First-principles data

Q: What does r2SCAN give for Ta5NbW (Cm)?
A: The mean distance from Ta to its 8 nearest neighbours is 2.858 Å and the mean distance from Nb to its 8 nearest neighbours is 2.842 Å.

Task: estimate the r2SCAN result for Ta2Nb3Pt (Cmmm).
Answer: mean distance from Ta to its 8 nearest neighbours 2.830 Å

Q: What does r2SCAN give for ordered Ta0.25Nb0.75W2 (No. 8)?
A: The mean distance from Ta to its 8 nearest neighbours is 2.794 Å and the mean distance from Nb to its 8 nearest neighbours is 2.794 Å.

Q: What does r2SCAN give for VTa4Si (No. 38)?
A: The mean distance from Ta to its 8 nearest neighbours is 2.789 Å.

Task: estimate the r2SCAN result for NiVTa4 (No. 38).
Answer: mean distance from Ta to its 8 nearest neighbours 2.761 Å

Task: estimate the r2SCAN result for Ta3V2Si (Cmmm).
Answer: mean distance from Ta to its 8 nearest neighbours 2.733 Å

Q: What does r2SCAN give for Mo9NbTa2 (No. 71)?
A: The mean distance from Ta to its 8 nearest neighbours is 2.758 Å.